Simulation summary

rev-vdW-DF2 gives GeC (P63/mmc, #194) (-1.2% uniaxial strain along [0001]) (remark: without LO-TO splitting) an ω_max(Γ) of 842 1/cm.

MACE-MPA-0 (machine-learned potential) gives Ca3Hf2Te7 (I4/mmm, #139) (remark: without LO-TO splitting) an ω_max(Γ) of 186 1/cm.

PET-OMat-S (machine-learned potential) gives SbGaO3 (Pnma, #62) (remark: without LO-TO splitting) an ω_max(Γ) of 552 1/cm.

PET-OMat-S (machine-learned potential) predicts that PdAuIn (Imma, #74) (remark: without LO-TO splitting) has an ω_max(Γ) of 203 1/cm.

DFT-PBEsol gives MgY2SiO6 (R-3, #148) (remark: without LO-TO splitting) an ω_max(Γ) of 766 1/cm.

SevenNet-l3i5 (machine-learned potential) gives ordered Mg0.5Hg0.5O (Pmmn, #59) (remark: without LO-TO splitting) an ω_max(Γ) of 535 1/cm.

DFT-PBEsol gives YbBiO4 (I41/amd, #141) (remark: without LO-TO splitting) an ω_max(Γ) of 692 1/cm.

rVV10 gives C6H5ClN2 (P-1, #2) (at 6 GPa) (remark: without LO-TO splitting) an ω_max(Γ) of 3266 1/cm.

PET-OMat-S (machine-learned potential) gives Ru2CoPt4Ti (P4/mmm, #123) (remark: not the ground state; without LO-TO splitting) an ω_max(Γ) of 256 1/cm.

hybrid DFT (HSE06) predicts that AgNa2Cl3 (P-3m1, #164) (remark: without LO-TO splitting) has an ω_max(Γ) of 232 1/cm.

PET-OMAD-S (machine-learned potential) predicts that Y3Pd2Mg4 (C2/m, #12) (remark: without LO-TO splitting) has an ω_max(Γ) of 272 1/cm.

HSEsol predicts that HfTa (Pm-3m, #221) (remark: without LO-TO splitting) has an ω_max(Γ) of 137 1/cm.